formula, space group, method, result
Li6PO5Br, "F-43m, #216", DFT (PBEsol), volume 10.9 Å³/atom
CuAgGe2N2O2, "Pm, #6", DFT (PBEsol), energy of formation -0.53 eV/atom